Simulation summary

TiRuFeGe in F-43m, cubic; HSE06; computed widest gap near the Fermi level: 1.333 eV; computed gap between filled and empty levels: 1.333 eV
Fr2NaAsBr6(110) surface in Fm-3m, cubic, 15.6 Å film; r2SCAN+D3(BJ)+SOC (remark: doubtful: it includes the strain energy of another functional's geometry); surface energy: 0.23 J/m2
AgCuNiSn in Ama2, orthorhombic, Au dopant on a Cu site, 1 in 8; HSE06; substitution energy: 0.11 eV
Zr3Ta2Ge3 in P63/mcm, Y substituting for Zr, 1 in 12; r2SCAN; density of states within about 0.4 eV of the Fermi level: 0.501 states/eV per atom
BaYCo4P4(101) surface in P4/mmm, tetragonal, 14.1 Å film; HISS; density of states within about 0.2 eV of the Fermi level: 0.228 states/eV per atom
Zr5P2S4 in R-3m; r2SCAN-L; density of states within about 0.4 eV of the Fermi level: 0.373 states/eV per atom
Ti7Co6(10-11) surface in R-3m, rhombohedral, 8.3 Å film; vdW-DF-C09; work function: 3.36 eV
HfSn2Se6, Sc substituting for Hf in a sheet, 1 in 4; GAM; substitution energy: 0.00 eV
Sc3NiZn2 in Cmmm, orthorhombic; PET-OMat-S (machine-learned potential); bulk modulus: 80 GPa
Au6Zn8Ga(0001) surface in R-3, rhombohedral, 10.7 Å film; HSE06; work function: 4.25 eV
1T-silicon ditelluride in P-3m1, trigonal, C dopant on a Si site, 1 in 9; rev-vdW-DF2; density of states within about 0.4 eV of the Fermi level: 0.514 states/eV per atom
W3Ag(010) surface in Immm, orthorhombic, 4.4 Å film; EAM (force field); surface energy: 1.69 J/m2
Sr3In11 in C2/m, Ge substituting for In (10-fold site), 1 in 22; PBEsol; density of states within about 0.4 eV of the Fermi level: 0.390 states/eV per atom
Hf4FeCu3 in Pmmm; r2SCAN; lattice constant a: 3.138 Å; lattice constant b: 4.567 Å; lattice constant c: 9.100 Å
GaBNP(11-20) surface in P3m1, trigonal, 9.5 Å film; HSE06; electron affinity: 3.43 eV
PbTe2 in Pa-3, cubic, neutral Pb antisite on the Te site, 24-atom cell, Pb-rich; HSE06 (remark: doubtful: it includes the strain energy of another functional's geometry); formation energy: 0.77 eV
KAcSeTe in R3m, Bi substituting for Se, 1 in 7; SOGGA11; computed widest gap near the Fermi level: 1.915 eV; computed gap between filled and empty levels: 0.023 eV
GeSbSe in C2/m, sheet, 2 layers; HSEsol; computed band gap: 0.81 eV
Nb5Ga3, film, in (101) orientation,, about 11 Å thick, with W for the outermost Nb; PBEsol; mean distance to the nearest neighbour: 2.625 Å; height between the outermost atoms: 9.681 Å; distance from a replaced site to the nearest atom of the rest of the film: 2.561 Å
AlSiP3(001) surface in Pnma, orthorhombic, 12.1 Å film; LDA; computed band gap: 0.41 eV
In3AlN3As in P3m1, trigonal, neutral missing N atom (site 3 of 3), 32-atom cell, from the pure elements; HSE06 (remark: doubtful: it includes the strain energy of another functional's geometry); formation energy: 2.25 eV
Ni5Pd3Au6Al2 in C2, monoclinic; r2SCAN; energy of mixing from Pd4Au3Al and Ni4Au3Al in the I4/mmm structure: 24.14 meV/atom
InAl5N5P in P3m1, trigonal, neutral P antisite on the Al site (site 5 of 5), 48-atom cell, from the pure elements; HSE06 (remark: doubtful: it includes the strain energy of another functional's geometry); formation energy: 5.35 eV
ordered Ga0.8Al0.2As(100) surface in Imm2, orthorhombic, 6.0 Å film; optB88-vdW; ionization potential: 5.18 eV
Tl2ZrBr6 in R-3, rhombohedral, two-dimensional structure, 3 layers; rVV10; electron affinity: 4.23 eV
CoGe2 in I4/mcm; r2SCAN; lattice constant a: 5.708 Å; lattice constant c: 5.035 Å; density: 8.268 g/cm³; mean distance to the nearest neighbour: 2.488 Å; shortest distance between two atoms: 2.488 Å [measured: CoGe2 (face-centered orthorhombic): density = 7.5 g/cm³]
B5PAs2Sb2(010) surface in Imm2, orthorhombic, 6.9 Å film; HISS; computed band gap: 1.16 eV
IrPTe in P21/c, (001) surface, 9.1 Å film; optPBE-vdW; surface energy: 1.06 J/m2
Au4In3SnSb4 in Cm, monoclinic, neutral Sn antisite on the Sb site (site 2 of 4), 36-atom cell, from the pure elements; r2SCAN+SOC (remark: doubtful: it includes the strain energy of another functional's geometry); formation energy: -0.31 eV
MoPt2-type WPt2, Zr dopant on a W site, 1 in 9; r2SCAN; substitution energy: -2.20 eV
ordered HfSe1.8Te0.2 in P3m1, trigonal, Sb dopant on a Se site (site 1 of 9), 1 in 27; r2SCAN+D3(BJ); lattice constant a: 3.770 Å; lattice constant c: 31.43 Å; mean distance from the doped site to its 3 nearest neighbours: 2.884 Å; change in volume per atom: 0.163 %
MgZnGa(001) surface in C2/m, monoclinic, 14.8 Å film; PBEsol; work function: 3.83 eV